Crystal & Symmetry & Theory & Remark & Formation enthalpy [eV atom⁻¹] \\
\hline
NaNbS3 & Amm2 & DFT (PBEsol) & - & -0.89 \\
CsRbLiGaH6 & P3m1 & DFT (PBEsol) & - & -0.22 \\
cubic Mg$_3$ZnN & Pm$\bar{3}$m, no. 221 & DFT (PBEsol) & - & -0.34 \\
ScAlSi & I41md & HSE06 hybrid DFT & doubtful: it includes the strain energy of another functional's geometry & -0.46 \\